DFT results

glassy Ga2O3, O atom (bonded to 3 Ga; 2.34 Å from the defect) at an O vacancy (charge +2; the missing O was bonded to 3 Ga; nearest metals Ga at 2.6 Å, Ga at 2.8 Å, Ga at 2.8 Å, Ga at 3.0 Å and Ga at 3.2 Å) | LAK on r2SCAN geometries (remark: such values missed their lab check; a learned potential made the glass) | ¹⁷O C_Q 5.71 MHz
glassy InGaZnO4, Zn atom (bonded to 4 O; 3.24 Å from the defect) at an O vacancy holding one H (charge -1; as H on metal; the missing O was bonded to 3 In and 1 Ga; nearest metals Ga at 1.5 Å, Zn at 1.9 Å, Ga at 2.2 Å, Zn at 3.2 Å and Ga at 3.3 Å) | r²SCAN (remark: such values missed their lab check; a learned potential made the glass; metals trap two of the electrons, and in HSE06 such forms are almost never as stable as charge +1) | ⁶⁷Zn C_Q 30.6 MHz | quadrupolar asymmetry 0.29
gas-phase abstraction Ir(MeCp)(chd) + H → Ir(cyclo[CH2CHCHCHCHCH])(MeCp) + H2, chd: 1,3-cyclohexadiene | r2SCAN-D4//ωB97X-D3(BJ) (remark: the same calculation in ωB97M-V missed its lab check on transition metals' reaction enthalpies) | enthalpy change from reactants to products at 298 K -76.3 kJ mol⁻¹
gas-phase DEA reaction CH2FCHF + e⁻ → CH2FCH + F⁻, parent molecule: 1,2-difluoroethyl radical | ωB97M-V//ωB97X-D3(BJ) (remark: not checked against measurements; a ground state's spin is unsure) | 0 K thermochemical limit for the reaction 1.92 eV
dissociative electron ionisation of an isolated Sn(GeH3)Cl3 molecule giving neutral Sn(GeH3)Cl2, Cl⁺ and 2 outgoing electrons | B2GP-PLYP-D3(BJ)//ωB97X-D3(BJ) (remark: not checked against measurements) | 0 K thermochemical limit for the reaction 16.51 eV
scission of chain-like *C6 into *CCCCC and *C on the (321) facet of Mo, chain-C6: a chain of bare carbon atoms | RPBE//rev-vdW-DF2 | energy barrier for the surface reaction from the adsorbed initial state 1.12 eV
Ir(111) with a quarter monolayer of O adsorbed at fcc hollows in a (2×2) pattern, surface Ir atom (bonded to O and 9 Ir, and to C of the adsorbate; 1.2 Å below the adsorbate-free surface's top heavy atom; one of 2 alike) beside reacted Mo(CO)6 (split into C5MoO5 (on Ir and O) and CO (on Ir)), coverage = 0.98/nm2 | RPBE ΔSCF on r2SCAN+rVV10 geometries (remark: its lab check passed, but had no case like this; other products may be lower) | binding energy of the Ir 4f7/2 photoemission line (zero at the Fermi level, calibrated using one measured line) 60.75 eV | Ir 4f7/2 relative binding energy (substrate line set to zero) -0.06 eV
Al solute at the Cu(111)∥bcc-Ta(110) CSL interface, most stable site, solute coverage 1 per 0.78 nm², surface-cell ratio 14:10, rotation angle 10.2°, Ta strain 3.1% and -2.7% | r²SCAN (remark: an idealized interface, with no sites tried inside the Ta) | shortest Al-Cu distance from the solute 2.50 Å | shortest Al-Ta distance from the solute 2.73 Å | Bader charge of solute Al 1.30 e | V_Voronoi of the Al solute 13.4 Å³
H at the symmetric (11-24)[1-100] tilt GB in Ru (hcp), number of solute atoms per unit GB area = 1.55 nm⁻² | r²SCAN (remark: this method missed its lab check) | segregation energy at the most stable site, relative to the most stable site in bulk Ru (negative = bound) -0.40 eV
gaseous CO, name: carbon monoxide | r2SCAN-D4//ωB97X-D3(BJ) (remark: this method's mean absolute error is over its lab check's limit) | vertical ionisation energy (VIE) 13.84 eV
hydrogen interstitial (H_i) in amorphous In-Zn oxide with In:Zn = 1:5, mean value over the sites | HISS (remark: a learned potential made the glass; not checked against measurements; some of its traps are shallow in r2SCAN, and may ionise in a larger cell) | charge-state transition level (-1/+1) under the CBM -0.54 eV | energy of the conduction band minimum relative to the (+1/-1) transition level, after any downhill hop at each charge -0.54 eV
c-elemental silicon, N–C defect pair (N_Si–C_i), lowest-energy configuration for each charge state | HSE06 | lowest eigenvalue of the elastic dipole tensor in charge state 0 (positive for lattice expansion) -24.2 eV | intermediate eigenvalue of the elastic dipole tensor in charge state 0 (positive for lattice expansion) -12.2 eV | P_1 in the 0 charge state (elastic dipole principal values ordered P_1 ≥ P_2 ≥ P_3, positive for dilatation of the crystal) -1.6 eV
amorphous In-Ga mixed oxide with a molar In-to-Ga ratio of 1:5, O atom (bonded to 3 Ga; 2.67 Å from the defect) at an O vacancy holding one H (charge -1; as H on metal; the missing O was bonded to 3 Ga; nearest metals Ga at 2.1 Å, Ga at 2.2 Å, Ga at 2.3 Å, Ga at 3.1 Å and Ga at 3.7 Å) | r²SCAN (remark: not checked against measurements; a learned potential made the glass; metals trap two of the electrons, and in HSE06 such forms are almost never as stable as charge +1; includes a lasting rearrangement of the glass; without the cell's charged background, about 0.2 eV higher per unit of positive charge; with the core hole its sign may differ) | initial-state chemical shift of the O 1s binding energy from its mean in the defect-free film 0.10 eV | O 1s binding energy shift without final-state effects, relative to the same atom in the absence of the defect 0.04 eV
bridged organosilica glass (SiCOH) with 25% CH2 and 75% O bridges (simulated as Si32C16O48H32), reaction Si-C + NH3 → Si-NH2 + H-C of one molecule with one Si-C bond, molecule alongside one representative 1.87 Å linkage but not yet reacted, for attack on Si (linked to 2 O, 2 C) with C leaving (linked to 2 H, 2 Si, at 109°/110°/111° to the bond) | r2SCAN+rVV10 (remark: the glass is a bond-switching model) | Bader charge on the attacked Si atom 3.04 e | Bader effective charge of the departing C atom -1.44 e | q_Bader(N of the molecule) -1.19 e | AIM charge on the hydrogen atom being transferred 0.41 e
acid hydrolysis of the Si–O bond in the SiO2 cluster model SiF3-OSi(OH)3 by aqueous H3O⁺, microsolvated by 3 extra waters, 1 mol/L etchant, associative route | ωB97M-V/C-PCM//B3LYP-D4 (remark: this method missed its lab check; probably too high, as the hydronium must stay beside the bond) | G_rel of the reactant complex (RC) at 25 °C, with the infinitely separated reactants set to zero 38.0 kJ mol⁻¹ | Gibbs free energy of the first transition state (Si-O bond formation) relative to the separated reactants at 25 °C 59.3 kJ mol⁻¹ | Gibbs energy change from the separated reactants to the first intermediate (adduct) at 25 °C 52.7 kJ mol⁻¹ | Gibbs free energy of TS2 (2 H transfers) relative to the separated reactants at 25 °C 69.9 kJ mol⁻¹ | Gibbs energy ΔG of the 2nd intermediate (addition complex) relative to the infinitely separated reactants at 25 °C 72.9 kJ mol⁻¹ | ΔG(TS3, H transfer) vs. separated reactants at 25 °C 83.0 kJ mol⁻¹
cubic AlN (100) slab model (rock salt, Fm-3m, 12 cation layers, no substrate), bare surfaces | r2SCAN+rVV10 (remark: not checked against measurements) | surface energy per unit area (mean of both faces) 1.81 J/m2 | E_rel (ref. bulk WZ, P63mc) 442.2 meV per cation | energy of the crystal that it was cut from relative to the bulk wurtzite (P63mc) phase 289.1 meV per cation | magnitude of the vacuum potential step across the slab 0.00 eV
YMgCu4 (space group F-43m) | HSE06 (remark: not checked against measurements) | Sharvin conductance per unit area through the (001) plane 0.535 ×10¹⁵ S/m² | Sharvin conductance per unit area through the (110) plane 0.592 ×10¹⁵ S/m² | Sharvin conductance per unit area through the (111) plane 0.600 ×10¹⁵ S/m² | ballistic conductance per area, mean over all planes 0.578 ×10¹⁵ S/m²
Pt-site vacancy in a freestanding monolayer of the 1T polytype of PtS2 | r2SCAN+rVV10 (remark: such values missed their lab check) | charge-state transition level (+1/+2) referenced to the VBM -0.80 eV | charge-state transition level (+1/+2) under the CBM 2.87 eV | CTL (+2/+1) w.r.t. vacuum -7.48 eV | charge-state transition level (0/+1) referenced to the VBM 0.35 eV | charge-state transition level (0/+1) under the CBM 1.71 eV | CTL (+1/0) w.r.t. vacuum -6.33 eV
beta-trisilicon tetranitride, Ge–O defect pair (Ge_Si–O_i), charge -1, spin 1/2, about C1 symmetry, nucleus: Si with 1 O at 1.76 Å and 4 N at 1.77 to 1.90 Å, 1.76 Å from the atom with the most spin | HSE06 (remark: this charge is never the stable one; the isotropic part lacks core polarization) | ²⁹Si HFC A_xx (principal value of smallest magnitude) 28.0 MHz | middle principal silicon-29 HFC value by magnitude 29.5 MHz | largest-magnitude principal value of the ²⁹Si hyperfine tensor 29.9 MHz
zincblende carborundum, C-site In, defect charge +2, spin moment 3 μ_B, concentration 1·10²⁰ cm⁻³, neglecting scattering by free electrons and holes | HSE06 (partly with r2SCAN force constants) + T-matrix and Boltzmann transport (remark: the same calculation in r2SCAN missed its lab check on dopants that give free carriers; the defect's scattering is probably a little low; leaves out scattering by the defect's spin or reorientation; may not be converged in the phonon mesh; from a small supercell, whose images affect the defect strongly) | κ_L (300 K, boundary MFP 20 nm) 28.7 W m-1 K-1 | κ_L (300 K, boundary MFP 100 nm) 61.6 W m-1 K-1 | κ_L (300 K, boundary MFP 1000 nm) 101 W m-1 K-1
hydroxylated monoclinic ZrO2(-111), with 4.5 bridging OH per nm², surface Zr atom (bonded to 6 O, and to O of the adsorbate; 1.8 Å below the adsorbate-free surface's top heavy atom) beside the adsorbed product of the step OH* + MeSO3H → O3SMe* + H2O, coverage 0.75 per nm² | PBEsol ΔSCF on r2SCAN+rVV10 geometries (remark: its lab check passed, but had no case like this; its calibration, in a metal, may not carry over; the product may have lower forms; less sure for a transition metal in a compound) | Zr 3d5/2 binding energy (referenced to the vacuum level of the adsorbate-free surface, calibrated to one measured line) 186.00 eV
a-TiO2 (4.1 OH/nm²), reaction O-H* + MoO2Cl2 → O-MoO2Cl* + HCl at a full inhibitor layer of butanethiol (bound by BuSH + OH* → C4H9S* + H2O; 2.7 per nm²), 1.46 nm² periodic slab, gas held at 10 Pa | transition-state theory on optB88-vdW//r2SCAN+rVV10 (remark: not checked against measurements; an unconfirmed saddle; one patch of a glass that a learned potential made; other bonds change too; the separated products may be too high; with estimated vibrations) | log10 of the net rate per site in s⁻¹ at 250 °C, for this reaction in the absence of competing ones 4.1 | log10 of the net rate per site in s⁻¹ at 400 °C, for this reaction in the absence of competing ones 3.4 | log10 of the net rate per site in s⁻¹ at 550 °C, for this reaction in the absence of competing ones 2.7
aqueous-phase scission of the silicon–oxygen bond in Si(OH)F2-OSi(OH)3 (a molecular model for SiO2) by the HF2⁻ ion, microsolvated by 3 extra waters, 1 mol/L etchant, associative route | LC-ωPBE-D3(BJ)/SMD//B3LYP-D4 (remark: this method missed its lab check; in ωB97M-V/SMD it lies below a neighboring minimum, so is no barrier from that side) | ΔG(TS3, H transfer) vs. separated reactants at 25 °C 1.4 kJ mol⁻¹ | ΔG‡ of TS4 (Si–O bond scission) measured from the separated reactants at 25 °C 2.7 kJ mol⁻¹
freestanding SnO2 thin film with (110) surfaces and 4 cation layers derived from the orthorhombic α-PbO2-type structure (Pbcn), orientation given in the axes of a 4.7 × 5.7 × 5.2 Å cell, both faces clean | r2SCAN on r2SCAN+rVV10 geometries (remark: not checked against measurements) | surface energy per unit area (mean of both faces) 1.51 J/m2 | formation energy from the bulk rutile polymorph (P42/mnm) 506.7 meV per cation | E_rel of the parent bulk (ref. bulk rutile, P42/mnm) 50.4 meV per cation | magnitude of the vacuum potential step across the slab 0.01 eV
tetragonal PbTiO3 (space group P4mm), Co on Pb's site | r²SCAN | unpaired electron count at charge +1 2 | local magnetic moment on the Co atom in charge state +1, within its PAW sphere 1.77 μB
one W adatom on unsupported graphene with a hexagonal hexavacancy, one whole carbon ring taken out | RPBE on r2SCAN+rVV10 geometries (remark: the same calculation in r2SCAN+rVV10 missed its lab check) | −ΔE_ads at the most stable site, relative to the free atom 9.15 eV | energy change from an adatom on the pristine sheet to the most stable site -9.10 eV
adsorbed CCCO on Rh(211) | RPBE//rev-vdW-DF2 (remark: the same calculation in rev-vdW-DF2 missed its lab check) | ΔE_form with CH4, H2O and H2 gases as the energy reference 4.82 eV
Si-C bond breaking by F⁻ in the water-solvated Si(CH3)2(OH)-CH3 cluster model of a low-dielectric-constant organosilicate, reactants plus 3 explicit H2O, etchant conc. 1 M, direct non-adduct route | DLPNO-CCSD(T)/CBS//B3LYP-D4 plus ωB97M-V/SMD solvation (remark: this method missed its lab check) | free energy of activation ΔG_act (25 °C, max. rise from reactants or any prior minimum) 173.9 kJ mol⁻¹ | log10 of the reaction rate per bond in 1/s from the Eyring equation at 25 °C with 1 M etchant -17.7
Al(NMe2)3 adsorbed on bare Co(0001), molecularly adsorbed at 0.68 per nm² | rev-vdW-DF2 | shortest Al-Co bond length between adsorbate and surface 2.52 Å
adsorbate-free Cu(100), etch step Cl2(g) → 2 Cl (each on 4 Cu) (Cl2 breaking its Cl-Cl bond), 1.01 nm² surface cell | r2SCAN+rVV10 (remark: not checked against measurements) | ΔE_rxn (separated reactants → product) -5.07 eV
added Ag atom in a-W36Si14N50, starting positions at the largest voids, after relaxation, mean over sites | r²SCAN (remark: this method missed its lab check; a learned potential made the glass; single hops understate the barrier to diffusion) | single-hop diffusion barrier, easiest hop 1.21 eV | saddle-point solution energy of the lowest-barrier hop vs. bulk Ag 2.33 eV
monoclinic HfO2 (space group P21/c), Ru on Hf's site, charge 0, spin 1, about C1 symmetry, nucleus: Hf with 7 O at 2.04 to 2.22 Å, 3.16 Å from the atom with the most spin | HSE06 (remark: hardly checked against measurements for such a metal; the isotropic part lacks core polarization) | A_iso(¹⁷⁷Hf) 9.32 MHz | ¹⁷⁷Hf anisotropic hyperfine parameter b (A∥ = a + 2b) 0.53 MHz